CuAl<sub>2</sub> [I4/mcm], vacancy-assisted Ti migration, on Al's site, paired with a vacancy of Al
functional: optB86b-vdW on r²SCAN geometries
remark: not checked against measurements; activation energies built on it missed their lab check
migration barrier (within the (110) plane): 1.31 eV
upper bound on the migration barrier (in all three dimensions): 2.50 eV
top of the highest hop in which the guest moves (above the lowest guest-vacancy pair): 1.28 eV

TiN [Fm-3m], Zn migration by the interstitial mechanism
functional: optB86b-vdW on r²SCAN geometries
remark: not checked against measurements
migration barrier (in all three dimensions): 1.27 eV
solution energy at the highest saddle (against bulk Zn): 10.40 eV

Ir [Fm-3m], vacancy-assisted W migration, on Ir's site, paired with a vacancy of Ir
functional: optB86b-vdW on r²SCAN geometries
remark: not checked against measurements
migration barrier (in all three dimensions): 3.00 eV
top of the highest hop in which the guest moves (above the lowest guest-vacancy pair): 3.00 eV
solute-vacancy binding energy (positive if they attract): -0.09 eV

Si vacancy on the Si/Zr-terminated (111) surface of CrB-type ZrSi, ideal cut, lowest-energy termination
functional: DFT (r2SCAN)
remark: this method missed its lab check on pure metals' adatoms; uses lower magnetic states in which it wasn't relaxed
migration barrier (along [1-10]): 3.20 eV
activation energy of diffusion, formation plus migration (along [1-10], stoichiometric crystal at 300 °C): 5.34 eV
migration barrier (across [1-10]): 3.39 eV
activation energy of diffusion, formation plus migration (across [1-10], stoichiometric crystal at 300 °C): 5.53 eV

diffusion of the interstitial C in bulk L12 Al3Sc
functional: RPBE
remark: not checked against measurements
migration barrier: 1.75 eV

Ti<sub>2</sub>AlN [P6<sub>3</sub>/mmc], Al diffusion via vacancies, self-diffusion
functional: DFT (r2SCAN)
remark: not checked against measurements; activation energies built on it missed their lab check
migration barrier (within the (001) plane): 0.77 eV

W2N [I41/amd], Al migration by the interstitial mechanism
functional: HSE06 on r²SCAN geometries
remark: not checked against measurements; the host's order may not be its lowest; a lower, wholly distorted structure isn't counted; a hybrid on so coarse a k-mesh is unreliable in a metal
migration barrier (in all three dimensions): 1.40 eV

the Si vacancy on Si-terminated B20 RhSi(110), ideal cut, lowest-energy termination
functional: DFT (r2SCAN)
remark: this method missed its lab check on pure metals' adatoms; a lower path may exist
migration barrier (across [001]): 2.08 eV
activation energy of diffusion, formation plus migration (across [001], stoichiometric crystal at 300 °C): 2.74 eV

CaSi<sub>2</sub> [R-3m], interstitial Ca
functional: RPBE
remark: the same calculation in r2SCAN missed its lab check on diffusion in compounds
migration barrier (in the basal plane): 0.53 eV
activation energy of diffusion, formation plus migration (in the basal plane, stoichiometric crystal at 300 °C): 4.26 eV

Cu [Fm-3m], Ag migration by the vacancy mechanism, path: the lowest for long-range travel, on Cu's site, paired with a vacancy of Cu
functional: DFT (r2SCAN)
migration barrier: 0.81 eV

TaN [P-6m2], vacancy-assisted Ti migration, on Ta's site, paired with a vacancy of Ta
functional: optB86b-vdW on r²SCAN geometries
remark: not checked against measurements; a lower path may be missing; activation energies built on it missed their lab check
migration barrier (within the (001) plane): 3.57 eV
top of the highest hop in which the guest moves (above the lowest guest-vacancy pair): 2.74 eV

Ni adatom on Si-terminated fluorite NiSi2(311), ideal cut, lowest-energy termination
functional: RPBE
remark: the same calculation in r2SCAN missed its lab check on pure metals' adatoms; its lowest form is Ni on Si's site plus Si adatom; a lower path may exist; a lower form of the defect may exist; this ideal face wouldn't be stable in equilibrium
migration barrier (along [0-11]): 0.81 eV
migration barrier counted from the lowest metastable state on its path (along [0-11]): 0.66 eV
saddle-point energy relative to the unreconstructed defect (along [0-11]): 0.66 eV
migration barrier (across [0-11]): 1.60 eV
migration barrier counted from the lowest metastable state on its path (across [0-11]): 1.46 eV